Calculated properties

Calculations on a free-standing (111) film of 5 cation layers cut from monoclinic (P21/c) ZrO2 (with 4 × (O replaced by NH) on each face per 49 Å² cell) with one-shot HSE06 on r2SCAN+rVV10 orbitals and geometries (remark: not checked against measurements; sensitive to the arrangement of H; the k-mesh can miss a band edge) yield an electron affinity E_vac − E_C (bulk E_C, avg. of both faces) of 1.02 eV.

Calculations on a freestanding HfO2 membrane with (110) faces and 6 cation layers, derived from the tetragonal P42/nmc polymorph (Miller indices referred to a 3.6 × 3.6 × 5.2 Å cell, under -3% biaxial strain, clean surfaces) with r2SCAN+rVV10 (remark: not checked against measurements; it may have no barrier to the lower form; only metastable; the k-mesh can miss a band edge) yield an electron affinity E_vac − E_C (bulk E_C, avg. of both faces) of 3.55 eV.

With HSE06 on r2SCAN+rVV10 geometries, we obtain for a free-standing (011) slab of polar orthorhombic (Pca21) Hf0.5Zr0.5O2 with 8 cation layers (polar axis c, Hf and Zr in alternate planes, with 1 × (O replaced by N on the positive face and O replaced by F on the negative face) per 37 Å² cell) (remark: not checked against measurements; the k-mesh can miss a band edge) a χ (bulk CBM, P⁺ surface) of 1.38 eV and an electron affinity (EA) based on the bulk conduction band edge, on the face with negative polarisation charge of 1.51 eV.

With one-shot HSE06 on r2SCAN+rVV10 orbitals and geometries, we obtain for a free-standing (10-10) film of 6 cation layers cut from wurtzite (P63mc) GaN (at -2% biaxial strain, bare) (remark: not checked against measurements; the k-mesh can miss a band edge) an electron affinity E_vac − E_C (bulk E_C, avg. of both faces) of 3.26 eV.

Calculations on a free-standing (001)-oriented anatase TiO2 film (I41/amd, 6 cation layers thick) (2×2 lateral supercell (A = 57 Å²), top and bottom surfaces each carrying 3 H2O) with one-shot HSE06 on r2SCAN+rVV10 orbitals and geometries (remark: not checked against measurements; sensitive to the arrangement of H; one-shot gaps come out too wide in this compound; the k-mesh can miss a band edge) yield an electron affinity E_vac − E_C (bulk E_C, avg. of both faces) of 3.77 eV.